Simulation summary

[transition-state theory on rev-vdW-DF2//r²SCAN+rVV10] NH2/NH-terminated amorphous Si3N4 (4.3 NH2/nm², 4.3 NH/nm²), reaction Hacac → acac* + H* (by O-H scission, opening one of the surface's Si-N bonds; Hacac = acetylacetone (enol)), surface cell area 1.16 nm², p = 10 Pa (remark: this method missed its lab check on sticking probabilities; its edge-sharing tetrahedra may be unusually reactive; one patch of a glass that a learned potential made; the slab has a lower form; with estimated vibrations): log10 k_fwd (k_fwd in s⁻¹, adsorbed reactant) at 250 °C = 7.6